PBEsol at r2SCAN's lattice gives substitutional boron paired with substitutional magnesium in carbon (Fd-3m) (Cs configuration, almost trigonal C3v, q = 0) a mean separation of the defect's boron atom from 3 neighbouring carbon atoms of 1.520 Å. DFT-HSE06 predicts that a scandium atom occupying a silicon lattice site paired with interstitial oxygen in 4H-silicon carbide (4H polytype, charge +1, spin 1, on the quasi-cubic site of Si, about C1 symmetry, nucleus: Sc with 1 O at 2.03 Å and 5 C at 2.08 to 2.63 Å, part of the defect, 2.48 Å from the atom with the most spin) (remark: the ground state is unsure) has a local spin population from Voronoi analysis of 0.151 electrons, a Np↑ − Np↓ in the atom's PAW sphere of 0.036 electrons and a d-projected spin magnetization within the atom's PAW sphere of 0.152 electrons. r2SCAN+rVV10 on rev-vdW-DF2 geometries gives an ordered monolayer of the alcohol C4H10O (R-OH → RO* + H*, R = butyl, H* on a surface anion) on clean rutile GeO₂(110) (molecular coverage 3.74 nm⁻², 2 per periodic cell) (remark: this kind of calculation missed its lab check; sensitive to the slab's thickness; such changes were mostly too negative; protons moved, so the layer isn't quite the equation's product) a work function shift ΔΦ on coating (vacuum-level step, excluding band bending) of -2.33 eV. r2SCAN ΔSCF on HSE06+D3(BJ) geometries predicts that an O atom (bonded to 2 Hf at 1.95 to 1.99 Å with an angle of 108°; 4.0 Å from the defect's centre; 0.8 Å into the amorphous HfO2 from the interface) at a Se vacancy with added 2 H (charge -1; spin moment 1 μB; 2.0 Å into the monolayer WSe2 from the interface) in a stack of amorphous HfO2 on monolayer WSe2 (remark: atoms' shifts narrowly missed their lab check; one small model of the interface; the mean of any spin-split line) has a core-level shift (CLS) of O 1s from its mean binding energy inside the pristine (defect-free) amorphous HfO₂ of -0.66 eV.